At the DFT-r2SCAN level, Mo3NiSe8 (space group R-3) (remark: doubtful) shows an average volume per atom of 20.0 Å³/atom.
At the DFT-r2SCAN level, NiAs-type IrSb (+2.4% uniaxial strain along [1-100]) shows a N(E) within ~0.2 eV of E_F of 0.456 states/eV per atom, a Fermi-surface average of v_F of 7.778 10⁵ m/s, a total energy per atom referenced to zero strain of 4.681 meV/atom and a tension-positive uniaxial stress of 3.282 GPa.
At the optB86b-vdW+SOC level, Ga2CoNb (space group P4/mmm) (-3% uniaxial strain along [100]) shows a total magnetic moment per atom of 0.07 μB/atom.
At the DFT-PBEsol level, MgSiO3 (space group R3c) (at 6 GPa) shows a lowest zone-centre optic mode frequency (negative when imaginary) of 274.6 cm^-1, a lattice thermal conductivity at 300 K, averaged over x, y and z of 23.93 W/m-K, a phonon thermal conductivity perpendicular to the c-axis at 300 K of 24.29 W/m-K, a c-axis lattice thermal conductivity at 300 K of 23.21 W/m-K and a lattice thermal conductivity (κ_xx + κ_yy + κ_zz)/3 at 300 K with one isotope per element of 24.37 W/m-K. Measurements on MgSiO3 (enstatite, Pbca) at ambient pressure find a thermal conductivity of 4.5 W/(m K) (298 K, average of literature measurements, mostly 20-35 C) and a thermal conductivity of 4.34 W/(m K) (293 K).
At the DFT-r2SCAN level, LaNi2Mg (space group R-3m) shows a basal-plane ρ_e-ph at 300 K of 24.67 micro-ohm cm, a ρ_c (phonon-limited, 300 K) of 61.32 micro-ohm cm, an electron-phonon coupling constant λ of 0.379 and an electron mean free path λ (300 K) of 5.102 nm.
At the DFT-HSE06 level, AuScGe (space group F-43m) (on the lattice of ScAuSn) shows a theoretical E_gap of 0.37 eV.
At the DFT-r2SCAN level, GeSi (space group Iba2) shows an average volume per atom of 19.6 Å³/atom.
At the PET-OMat-S (machine-learned potential) level, Al2Cs2As2S (space group C2/m) (at 2 GPa) shows a lowest zone-centre optic mode frequency (negative when imaginary) of 46.85 cm^-1.
At the DFT-HSE06 level, PbIrRuO6 (space group P312) (at 8 GPa) (remark: doubtful) shows a N(E) within ~0.2 eV of E_F of 0.044 states/eV per atom, a DOS spin polarization near E_F of 79.54 % and a highest spin magnetic moment among all atomic sites of 1.821 μ_B.
According to HISS, SrBaFr2F6 (space group Fm-3m) (-1% biaxial strain in the (111) plane) has a lowest zone-centre optic mode frequency (negative when imaginary) of -71.13 cm^-1.
According to TPSS, AuAg4Ca (space group R3m) has a N(E) within ~0.4 eV of E_F of 0.393 states/eV per atom.
At the DFT-HSE06 level, Zn3LiPd2Y6 (space group I4mm) (on the lattice of Y6Pd2LiAg3) shows a theoretical E_gap of 0.00 eV.
According to DFT-HSE06, IrCsO2 (space group P-3m1) (remark: doubtful) has an orientationally averaged effective hole mass (harmonic average) of 2.264 mₑ.
At the DFT-HSE06 level, Cd2AsI (space group I-42d) (at 2 GPa) shows an average volume per atom of 32.5 Å³/atom.
According to MACE-MPA-0 (machine-learned potential), Ga2Mn4VTa (space group I4/mmm) has an average volume per atom of 13.2 Å³/atom.
According to AK13, LuYRbF7 (space group Amm2) (on the lattice of CsYLuF7) has a mean high-frequency relative permittivity of 2.004 and a directionally averaged long-wavelength refractive index of 1.416.
According to PET-MAD-S 1.6 (machine-learned potential), AlYLaCd (space group F-43m) has a formation enthalpy of -0.45 eV atom⁻¹.
At the DFT-PBEsol level, D022 VPd3 (space group I4/mmm) (+3% shear strain between [100] and [001]) shows a total magnetic moment per atom of 0.08 μB/atom.
At the WC+SOC level, HfFe4Si3 (space group P4/mmm) (-3% biaxial strain in the (001) plane) (remark: doubtful: the average over energy may be far from the value at the Fermi level itself, and can even change the other way) shows a N(E) within ~0.2 eV of E_F of 0.347 states/eV per atom.
According to PET-OMat-S (machine-learned potential), CrV3 (space group P4/mmm) has a Hill-averaged shear modulus G_H of 17.78 GPa, an aggregate Young's modulus Y (VRH) of 51.68 GPa, an elastic stiffness constant C11 of 284.8 GPa, an elastic stiffness constant C12 of 136.9 GPa, an elastic stiffness constant C13 of 137.6 GPa and an elastic stiffness constant C33 of 268.6 GPa.
At the PET-OMat-S (machine-learned potential) level, PtCr5 (space group Cmmm) shows an average volume per atom of 12.9 Å³/atom.
At the PET-OMAD-S (machine-learned potential) level, La3SbTe2 (space group Immm) (remark: without LO-TO splitting) shows a maximum zone-center phonon frequency (no LO-TO splitting) of 140 cm^-1.
At the DFT-HSE06 level, Sr3BaGe2Se8 (space group Pm) shows a theoretical E_gap of 2.32 eV.
At the DFT-HSE06 level, ZnMg2N2 (space group I4/mmm) (-3.6% biaxial strain in the (100) plane, other dimensions held) shows a theoretical minimum direct energy gap of 1.114 eV.